Simulation summary

With rev-vdW-DF2, we obtain for one phosphorus atom incorporated on the aluminum sublattice in the outermost plane of the aluminum-terminated (100) face of RuAl (remark: this method missed its lab check on pure metals) a reaction energy of P-for-Al substitution by PH₃ gas, with 3/2 H₂(g) and solid Al as by-products of -0.34 eV and an E_segr from a like site at 5.8 Å depth to this site (negative if exothermic) of 0.09 eV.
With BEEF-vdW on rescaled rev-vdW-DF2 geometries, we obtain for Ru/Si-terminated RuSi(110) (CsCl structure) with one Si atom at a depth of 2.1 Å replaced by Ga (remark: the same calculation in rev-vdW-DF2 missed its lab check on pure metals) a reaction energy of Ga-for-Si substitution by GaH₃ gas, with 3/2 H₂(g) and solid Si as by-products of -0.71 eV and an E_segr from a like site at 4.2 Å depth to this site (negative if exothermic) of 0.15 eV.
Calculations on the Ge_Mo defect 5.2 Å below the Mo(111) surface with RPBE on rescaled rev-vdW-DF2 geometries (remark: the same calculation in rev-vdW-DF2 missed its lab check on pure metals) yield a substitutional energy of Ge at the Mo site (μ_Ge and μ_Mo from the pure solids) of 0.47 eV.
With rev-vdW-DF2, we obtain for Br in place of one Cu atom 3.7 Å below the Cu(110) surface (remark: this method missed its lab check on pure metals) a substitution energy of Br for Cu (Br referenced to gas-phase HBr minus ½ H₂, Cu to solid Cu) of 2.17 eV.
With r2SCAN+rVV10 on rescaled rev-vdW-DF2 geometries, we obtain for F in place of one Ni atom 1.6 Å below the Ni/Si-terminated NiSi(010) surface (axes b < a < c, F relaxes off the site) (remark: the same calculation in rev-vdW-DF2 missed its lab check on pure metals; metastable, as the impurity lies over 1 eV lower away from the site) a substitutional defect formation energy E_f (F source: gaseous HF − ½ H₂, Ni sink: ferromagnetic solid Ni) of 3.49 eV and an E_segr from a like site at 5.0 Å depth to this site (negative if exothermic) of 0.08 eV.
Calculations on Ge in place of one Ni atom 2.0 Å below the ferromagnetic Ni(111) surface with rev-vdW-DF2 (remark: this method missed its lab check on pure metals) yield a reaction energy for substituting Ge for Ni, consuming solid Ge and forming ferromagnetic solid Ni of -0.85 eV and an E_segr from a like site at 4.0 Å depth to this site (negative if exothermic) of -0.02 eV.
Calculations on one aluminum atom incorporated on the tungsten sublattice of tetragonal WSi₂ at 1.2 Å below the silicon-terminated (112) face with r2SCAN+rVV10 on rescaled rev-vdW-DF2 geometries (remark: the same calculation in rev-vdW-DF2 missed its lab check on pure metals) yield a substitutional energy of Al at the W site (μ_Al and μ_W from the pure solids) of 2.31 eV and an E_segr from a like site at 5.1 Å depth to this site (negative if exothermic) of -0.15 eV.
Calculations on one F-for-Al substitution 1.1 Å deep in Al₃Ti(110) with Al termination (F relaxes off the site) with r2SCAN+rVV10 on rescaled rev-vdW-DF2 geometries (remark: the same calculation in rev-vdW-DF2 missed its lab check on pure metals) yield a substitution energy of F for Al (F referenced to gas-phase HF minus ½ H₂, Al to solid Al) of 0.69 eV and an E_segr from a like site at 4.0 Å depth to this site (negative if exothermic) of -0.99 eV.
Calculations on Ru(101̄0) with one top-layer Ru atom replaced by Ge with RPBE on rescaled rev-vdW-DF2 geometries (remark: the same calculation in rev-vdW-DF2 missed its lab check on pure metals) yield a substitutional energy of Ge at the Ru site (μ_Ge and μ_Ru from the pure solids) of -1.63 eV and an E_segr from a like site at 4.6 Å depth to this site (negative if exothermic) of -1.93 eV.
Calculations on amorphous Ru₃₇Ta₃₇N₂₆ with one Ta atom replaced by Ag (mean over sites) with RPBE on r2SCAN geometries (remark: not checked against measurements; a learned potential made the glass; only 2 sites gave a value) yield an energy of substitution with Ag and Ta chemical potentials taken from the bulk elements of 2.89 eV.
Calculations on Cu in place of one Ir atom 0.6 Å below the Si-terminated IrSi(011) surface (axes b < a < c) with rev-vdW-DF2 (remark: this method missed its lab check on pure metals) yield a substitutional energy of Cu at the Ir site (μ_Cu and μ_Ir from the pure solids) of 0.53 eV and an E_segr from a like site at 3.5 Å depth to this site (negative if exothermic) of -0.13 eV.
With PBEsol on r2SCAN geometries, we obtain for Al on Ti's site in amorphous Ti35Al15N50 (mean over sites) (remark: not checked against measurements; a learned potential made the glass) an energy of substitution with Al and Ti chemical potentials taken from the bulk elements of 1.24 eV.
Calculations on stepped Rh(211) with one Rh atom at a depth of 0.7 Å replaced by As with rev-vdW-DF2 (remark: this method missed its lab check on pure metals) yield a reaction energy of As-for-Rh substitution by AsH₃ gas, with 3/2 H₂(g) and solid Rh as by-products of -2.35 eV and an E_segr from a like site at 4.5 Å depth to this site (negative if exothermic) of -1.60 eV.
Calculations on Ga in place of one Rh atom 0.2 Å below the Al/Rh-terminated RhAl(110) surface with BEEF-vdW on rescaled rev-vdW-DF2 geometries (remark: the same calculation in rev-vdW-DF2 missed its lab check on pure metals) yield a reaction energy of Ga-for-Rh substitution by GaH₃ gas, with 3/2 H₂(g) and solid Rh as by-products of -0.29 eV and an E_segr from a like site at 4.3 Å depth to this site (negative if exothermic) of -1.99 eV.
Calculations on a single Si-for-Ir substitution 0.3 Å under the mixed Al–Ir termination of IrAl(110) with r2SCAN+rVV10 on rescaled rev-vdW-DF2 geometries (remark: the same calculation in rev-vdW-DF2 missed its lab check on pure metals) yield a substitutional energy of Si at the Ir site (μ_Si and μ_Ir from the pure solids) of 0.97 eV and an E_segr from a like site at 4.4 Å depth to this site (negative if exothermic) of -2.33 eV.
With PBEsol on r2SCAN geometries, we obtain for amorphous Pd₇₈Cu₆Si₁₆ with one Pd atom replaced by Au (mean over sites) (remark: not checked against measurements; a learned potential made the glass) an energy of substitution with Au and Pd chemical potentials taken from the bulk elements of 0.31 eV.